Computed values

Calculations on Co2Sn5 (C2/c) with DFT-r2SCAN yield a mean Co Bader volume of 14.9 Å^3 and a mean Sn Bader volume of 22.0 Å^3.